Calculated properties

compound, space group, case, functional, calculated widest gap near the Fermi level [eV], calculated gap between filled and empty levels [eV], experiment
tetragonal TaN, I41md, "neutral Ta vacancy, 36-atom supercell", HSE06, 0.311, 0.000, "undoped TaN (ε, hexagonal, P-62m): band gap = 0 eV (a metal, no gap)"
Sn2Sb2Se5, P-3m1, "S substituting for Se (next to 3 Sb), 20% S", LDA, 0.209, 0.209, -